{"compound": "AlClIBr", "space_group": "P1, #1", "method": "PBEsol+D3", "remark": "doubtful: it includes the strain energy of another functional's geometry", "energy of mixing from AlClBr2 and AlClI2 in the P1 structure [meV/atom]": 5.920}